Simulation summary

Mg3Rh3Ga [Cmmm]
functional: DFT (r2SCAN)
formation enthalpy: -0.6 eV per atom

Cu2As2O7 [C2/m]
functional: DFT (r2SCAN)
largest local moment: 0.69 μ_B
magnetization: 0.00 T
energetic preference for ferromagnetism over the lowest-lying alternative ordering: -23 meV per magnetic atom

Ca2Pt8P [Amm2], (131) surface
functional: DFT (r2SCAN)
surface energy σ: 1.5 J m⁻²

Ti₃GeO₈ [C222]
functional: r2SCAN, from the elastic constants
compressional wave speed in the polycrystal: 8.28 km/s
vt (polycrystal): 4.01 km/s
ΘD (elastic): 594 K